Pt2Pd3NiSi3 (Amm2) was studied in r²SCAN, where its density of states within about 0.4 eV of the Fermi energy equals 0.199 states/eV per atom and its Pd4Pt2Si3–Ni4Pt2Si3 mixing energy (Amm2 endmembers as reference) equals -20.81 meV per atom.